Mo3Ir (space group Pm-3n), (321) surface by LDA -> surface energy 3.31 J/m²
Y₄PdGa₃ (space group Pmm2), (001) facet by r2SCAN -> surface energy 0.87 J/m²